Simulation summary

compound	symmetry	method	result
Cm2O3	P-3m1	r²SCAN	me* (∥ ab) 0.57 m_0; electron effective mass me* along the c direction 0.59 m_0
In2AgS4	Fd-3m	r²SCAN	L* 41; CIE a* 0.00; colour coordinate b* -12; chroma C* 12
HfPd5Al	P4/mmm	r²SCAN	Fermi-level density of states g(EF) in the presence of SOC 0.18 per eV per atom
Pd12NbSc3	P4/mmm	r²SCAN	electric field gradient Vzz at Nb -1.46 ×10²¹ V/m²; asymmetry parameter of the electric field gradient at Nb 0.00; size of the Nb NMR quadrupolar coupling CQ 11.3 MHz; highest nuclear quadrupole resonance frequency of niobium 1.88 MHz
Sn2Ca6NS	Fm-3m	r2SCAN+rVV10	nearest-neighbour Ca–N distance 2.37 Å; nearest-neighbour Ca–S distance 2.69 Å; nearest-neighbour Ca–Sn distance 3.58 Å
ZnV3O8	P21/m	r2SCAN+U	fully spin-polarised energy range at the top of the valence band 1.88 eV; opposite-spin conduction band edge above the CBM 0.19 eV
Ta2CuO6	P-1	r2SCAN+U	average spin moment ms per Cu site including the moments it induces 1 μ_B
NbTi2Hf	P4/mmm	r²SCAN	resistivity–mean free path product along the worst axis 17.0 ×10⁻¹⁶ Ω m²
UNiB4	I4/mmm	r²SCAN	total magnetic moment per atom 0.0 μ_B/atom
AgRb3F7	P4/mbm	r²SCAN	electric field gradient Vzz at Ag 18.4 ×10²¹ V/m²; asymmetry parameter of the electric field gradient at Ag 0.08
BaTaV2O8	P1	r2SCAN+U shifted to the HSE06 gap	theoretical energy difference ΔE (absorption onset minus band gap) 0.15 eV; direct absorption onset at α = 10 μm⁻¹ 2.30 eV; coefficient of direct absorption for 589 nm light 3.5 per μm; ideal solar cell efficiency for a 0.5 μm thick absorber with direct absorption only 19.8 %
Rh3SmB	Pm-3m	r²SCAN	unscreened Drude plasma frequency ħω_p 3.72 eV; lowest plasmon frequency 7.64 eV; solar absorptance at zero transmittance 48 %; visible light transmission (VLT) through a 10 nm film 16 %; average imaginary part of the interband relative permittivity (800–2500 nm) 14